compound & space group & case & theory & remark & result \\
\hline
elementary step CH₃CH₂CCHCCHCH* → CH₃CHCCHCCHCH* + H* at the Co/Si-terminated (110) surface of CoSi₂ & - & - & RPBE//rev-vdW-DF2 & not checked against measurements & ΔE of reaction with adsorbates at infinite separation 0.18 eV \\
zb-GaN:Zn,W with Zn on 37.5% and W on 12.5% of cation sites & - & stress-free, one quasi-random Ga24Zn18W6N48 cell & r2SCAN+rVV10 & not checked against measurements & lattice parameter a 4.565 Å \\
the aqueous cleavage of the Al-O bond of Al(OH)2(H2O)-OAl(OH)2(H2O) (a cluster model of Al2O3) by H2PO4⁻ & - & 3 further explicit waters, etchant at 1 mol/L, a path on which the metal first binds the new group & B3LYP-D4/C-PCM & this method missed its lab check; the metal has fewer neighbors than in many solids, so may react far more easily than its film; the metal may hold too few waters; ωB97M-V's barriers on metals are below measured ones; forms with a further bridge, which can be much lower, were left out & Gibbs free energy increase at 25 °C between the two points that define the ωB97M-V barrier 19.7 kJ mol⁻¹ \\
Ce-substituted HfO₂ (monoclinic, P21/c) with a Ce cation fraction of 12.5% & - & clamped to the polar phase's (111) plane at 0% biaxial strain, in its own lowest orientation, one quasi-random Hf28Ce4O64 cell & HSE06 on r2SCAN+rVV10 geometries & not checked against measurements; the monoclinic phase is strongly distorted & calculated VBM–CBM gap (counting any defect levels) 3.98 eV \\
polar Pca2₁ ZrO₂ containing Ga on 6.25% of cation sites together with compensating O-site vacancies on 1.56% of O sites & - & (001) film at +2% biaxial strain, one quasi-random Zr30Ga2O63 cell, uniform polarization reversal with oxygen crossing the cation planes, through Pbcm & HSE06 on r2SCAN+rVV10 geometries & - & calculated VBM–CBM gap (at the transition state) 4.68 eV \\
gaseous Cr(CO)4(CNMe) & - & name: tetracarbonyl(methyl isocyanide)chromium & ωB97M-V//ωB97X-D3(BJ) & - & Cr 3d contribution to the hole orbital after ionisation without geometry relaxation 72 %; O 2p contribution to the hole orbital after ionisation without geometry relaxation 13 %; C 2p contribution to the hole orbital after ionisation without geometry relaxation 9 %; rms radius of the hole orbital for vertical ionization 1.6 Å \\
ABC-type thermal ALD of Ru on Ru(0001) (A = Ru(1,3-butadiene)(PhEt), B = O₂, C = CH₃OH) & - & doses: 10 Pa for 2 s then 100 Pa for 10 s then 100 Pa for 10 s, with 5 s purges, PhEt: ethylbenzene & a mean-field microkinetic model on optB88-vdW//rev-vdW-DF2 (worse than guessing on published processes) & this model missed its lab check; the precursor already loosens a ligand as it lands; the model has no sink for the precursor's carbon, so any that stays limits growth & lower bound of the atomic layer deposition temperature window, scanned over 50–400 °C 200 °C \\
In-Ga-Zn oxide (amorphous, 2:1:3 metal atomic ratio) & - & O atom (bonded to 2 In, 1 Ga and 1 Zn at 1.89 to 2.30 Å), defect-free, quenched sample 6 & LAK on r2SCAN geometries & such values missed their lab check; a learned potential made the glass & ¹⁷O quadrupolar coupling constant C_Q -1.88 MHz \\
Rh & Fm-3m & cleavage through a sheet of W on Rh sites in the (111) plane, 4.0 W per nm² or 1 per 4 primitive cells of the plane, neutral cell, cut between atomic planes 2.19 Å apart & PBEsol on rescaled r2SCAN geometries & not checked against measurements; may be of another magnetic state & change in rigid work of separation per W atom relative to the pure crystal 0.69 eV; σ_max of the rigid traction–separation curve (estimated at the r²SCAN peak position) 40.0 GPa; relative change in maximum cleavage stress with respect to the pristine crystal, estimated at the separation where the r²SCAN traction peaks 5.6 % \\
(0001)-oriented β-Si₃N₄ with surface concentrations of 6.0 × 10¹⁴ NH₂/cm² and 6.0 × 10¹⁴ NH/cm² & - & C atom (in C5H4F3O2, which has no bond to the surface; bonded to 3 F and C) of reacted trifluoroacetylacetone (enol) (split into C5H4F3O2 (with no bond to the surface) and H (on N)), coverage 0.67 per nm² & r2SCAN ΔSCF on r2SCAN+rVV10 geometries & not checked against measurements; other products may be lower & initial-state part of the C 1s shift (relative to C bonded to 3 F and C in gaseous Htfac) -1.23 eV \\
a free-standing (011) film of 8 cation layers cut from polar orthorhombic (Pca21) Hf0.5Zr0.5O2 & - & polar axis c, Hf and Zr in alternate planes, 1×2 cell, with 3 × (OH⁻ added on the positive face and H⁺ added on the negative face) per 75 Å² cell & one-shot HSE06 on r2SCAN+rVV10 orbitals and geometries & this method missed its lab check; it may have no barrier to the lower form; sensitive to the arrangement of H; only metastable; the k-mesh can miss a band edge & ionisation energy from the bulk band edge (polarisation's positive face) 7.29 eV; bulk-referenced IP on the negative side of the polarization 7.47 eV \\
O vacancy holding one H in amorphous Ga-Zn oxide (Ga:Zn = 5:1) & - & mean over sites, Fermi level at the conduction band minimum, against ½O2 and ½H2 & DD-PBE0 & a learned potential made the glass; not checked against measurements; at some sites another trap is over 1 eV lower & energy required to form the defect in charge state -1 3.83 eV \\
Hf on Ga's site near the interface of amorphous HfO2 on amorphous InGa3Zn2O8 & - & 2.8 Å into the amorphous InGa3Zn2O8 from interface 1, at a site bonded to 4 O & TASK & one site in one model; shallow levels aren't counted; includes a wider rearrangement of the stack & q for E_VBM ≤ EF ≤ E_CBM in a-InGa₃Zn₂O₈ 1 e \\
bare GaAs(110) & - & band of the antisymmetric N-C stretch of CH3 bonded to N (one mode per cell) at the reacting site after the step SiMe3(NMe2) → SiMe3* + NMe2*, 1.4 nm² cell & r2SCAN+rVV10 & the product may have lower forms & harmonic normal-mode frequency 1194 cm^-1; harmonic wavenumber with deuterium substituted for hydrogen 1189 cm^-1 \\
gas-phase conversion of Ga(C₂H₅)₂Cl to Ga(C₂H₅)Cl₂ via protonolysis by HCl with release of C₂H₆ & - & - & ωB97X-D3(BJ) & - & molar reaction entropy ΔrS at T = 298 K and p = 1 bar 10.6 J/(mol K); ZPE contribution to the enthalpy of reaction 11.9 kJ mol⁻¹ \\
zinc-blende AlAs & F-43m, No. 216 & B_As, charge -2 & r2SCAN + T-matrix & not checked against measurements; the defect's scattering is probably a little low; a charged defect's resonance can depend on the cell's size & lowest phonon scattering resonance frequency (sharp or broad) from phase-shift analysis 4.5 THz \\
the reaction CH3OH* → CH3O* + H* on Ir(111) precovered with 1.9 (EtCp) per nm² & - & 1.61 nm² cell & r2SCAN+rVV10//rev-vdW-DF2 & not checked against measurements & ΔE of reaction with adsorbates at infinite separation 0.07 eV \\
amorphous silicon nitride with excess silicon and 13 at.% incorporated H (SiN:H, simulated as Si₅₂N₅₆H₁₆) & - & reaction Si-Si + H2 → Si-H + H-Si of one molecule with one Si-Si bond, at the bond with the lowest transition state found & rev-vdW-DF2 on r2SCAN+rVV10 geometries & barely checked against measurements; the glass is a bond-switching model; probably about 0.2 eV too low, to judge by coupled cluster on molecules & reaction barrier measured from the molecule's most stable state beside the bond 1.58 eV \\
bixbyite Sc₂O₃ & - & Se_O & r2SCAN with HSE06 band edges & a further charge may be stable; a charge may not be stable & lowest stable charge state q -2 e \\
nitrogen adatom on tantalum (100) & - & - & r2SCAN+rVV10 & - & shortest interatomic distance to Ta at the top of the lowest hopping barrier 1.97 Å; hTS of the easiest hop (zero at the clean surface's outermost atom) 0.43 Å; Bader charge at the saddle point of the lowest-barrier hop -1.57 e; unsigned Hirshfeld spin moment of the adatom in the transition state for the easiest hop 0.00 μ_B \\
clean Ge(100)-p(2×2) with buckled dimers & - & band of the C-H stretch of CH2 bonded to C and N (the lower in wavenumber of 2 such; one mode per cell) at the reacting site after the step Hf(NEtMe)4 → Hf(NEtMe)3* + NEtMe*, 1.3 nm² cell & GGA-PBEsol & not checked against measurements; another conformer than in r2SCAN+rVV10; the product may have lower forms; rough, from few k-points & integrated IR absorption intensity per cell, summed over both in-plane polarisations 120 km/mol \\
α-cristobalite SiO₂(101) slab with single (Q3) silanols at a coverage of 4.9 nm⁻² & - & W atom (in Cl2H2O2W; bonded to 2 O and 2 Cl, and to 2 O of the surface) of the adsorbed product of the step O-WCl3(OH)* + H2O → O-WCl2(OH)2* + HCl (earlier: WCl5 binds at O-H and loses Cl as HCl, then H2O replaces the grafted group's Cl with OH, releasing HCl), coverage 0.61 per nm² & r2SCAN on r2SCAN+rVV10 geometries & the product may have lower forms & ground-state Bader charge of W 2.63 e; atoms-in-molecules (AIM) charge on W with the core vacancy present and its charge counted 2.48 e; W local magnetic moment (spin part, ground state) 0.82 μ_B; local spin magnetic moment on W in the core-hole state 0.69 μ_B; adsorbate Bader electron gain in the core-hole state (overstates charge transfer) 0.36 \\
Si2CN4 & Aea2 & vanadium (V, which isn't a vacancy) on Si's site, with chemical potentials relative to the elements of -2.71 eV for V and -2.98 eV for Si & r2SCAN with HSE06 band edges & the host itself is unstable; the chemical potentials are unsure; not checked against measurements & formation energy E_f of the defect with charge +1 for a Fermi level at the top of the valence band -0.51 eV; formation energy E_f of the defect with charge 0 for a Fermi level at the top of the valence band 1.29 eV; formation energy E_f of the defect with charge -1 for a Fermi level at the top of the valence band 4.38 eV; formation energy E_f of the defect with charge -2 for a Fermi level at the top of the valence band 9.61 eV; E_form (EF at midgap) 1.29 eV \\
α-Al₂O₃(0001) hydroxylated to 5.1 terminal OH and 5.1 bridging OH per nm² & - & etch step *Al + *OH + HI(g) → *Al-I + H2O(g) (HI turning OH into H2O), 1.37 nm² cell & HSE06-D3(BJ)//r2SCAN+rVV10 & not checked against measurements & relative energy of the separated products (separated reactants = 0) -0.49 eV; energy of the adsorbed products relative to the separated reactants -1.21 eV; energy required to desorb the volatile reaction product 0.72 eV \\
rutile (TiO₂) & - & Ru_Ti, net spin 2 μB at charge 0 and 1 μB at charge -1 & HSE & depends on the cell's size & acceptor level (-/0) above Ev 2.16 eV; acceptor level (-/0) below Ec 1.26 eV \\
reaction [TaO(OH)₄(H₂O)]⁻(aq) + C₆H₅NO₂(aq) ⇌ [TaO(C₆H₄NO₂)(OH)₃]⁻(aq) + 2 H₂O & - & ligand, in any protonation state: picolinate & DLPNO-CCSD(T)/CBS//B3LYP-D4 plus ωB97M-V/SMD solvation with no outer waters & not checked against measurements, and ωB97M-V/SMD's mean absolute error on binding constants is 9.3 log units & log K at 25 °C 10.3 \\
diffusion of the Si self-interstitial along the coincidence interface of tetragonal WSi2(110) with N-terminated TiN(111) & - & matched at 4:9 surface cells, rotated by 0.2°, TiN strained by 1.2% and 0.4% & RPBE & the same calculation in r2SCAN missed its lab check; an idealized interface & defect formation energy at the boundary minus that of the same defect in bulk WSi₂ -5.56 eV \\
In-Ga-Zn oxide (amorphous, 4:2:3 metal atomic ratio) & - & In atom (neighbours O at 2.05, 2.06, 2.07, 2.09 and 2.52 Å; nearest metal Zn at 3.18 Å; 2.58 Å from the defect) at interstitial H (charge +1; as a hydroxyl; nearest metals In at 2.6 Å, In at 2.7 Å, In at 2.8 Å, In at 2.9 Å and Ga at 3.1 Å) & HSE06 ΔSCF on r2SCAN geometries & not checked against measurements; a learned potential made the glass; without the cell's charged background, about 0.2 eV higher per unit of positive charge & In 3d core-level binding energy shift relative to the In average in the defect-free film 0.31 eV \\
wurtzite GaN & P6₃mc, No. 186 & Ca_Ga–As_N, in its lowest form at each charge & r²SCAN & its two charges lie on unlike sites or axes; not checked against measurements & donor level (0/+) above Ev 0.09 eV; pressure coefficient of ε(+1/0) − EV 4 meV/GPa; pressure coefficient of EC − ε(+1/0) 32 meV/GPa \\
Si vacancy near the Al₂O₃/Si(001) interface & - & 8.6 Å into the Si from interface 2, the lower (001) face of Si against Al2O3, at a site bonded to 4 Si, Fermi level at the VBM of Si, against Si & HISS & one site in one model; a nearby site is lower; a lower state of another sort isn't counted; not converged with the cell's size; not checked against measurements & formation energy of the -2 charge state 6.82 eV \\
Mn-doped ZnO (P63mc, 6.25% of Zn sites substituted, 2.6×10²¹ cm⁻³) & - & periodic array of neutral dopants, at the undoped r2SCAN lattice, site symmetry 3m & r²SCAN & not checked against measurements & average distance from Mn to its nearest neighbors 2.026 Å; minimum nearest-neighbour distance of Mn 2.022 Å; maximum nearest-neighbour distance of Mn 2.040 Å; off-centre displacement of manganese 0.01 Å; total magnetic moment per dopant 5 μ_B; mean nearest-neighbour distance at the substitution site in the pristine host 1.973 Å \\
a-InGaZnO₄ terminated by OH at an areal density of 6.9 nm⁻² & - & band of the Ga-O stretch of O bonded to Ga and Si (the higher in wavenumber of 2 such; one mode per cell) at the reacting site after the step O-H* + O-Si(SiCl3)Cl2* → (O)2Si(SiCl3)Cl* + HCl (earlier: Si2Cl6 binds at O-H and loses Cl as HCl; SiCl3 = trichlorosilyl), 1.2 nm² cell & rev-vdW-DF2 & not checked against measurements; one small patch, and a learned potential made the glass; the product may have lower forms & IR intensity per cell with the field normal to the surface 57 km/mol \\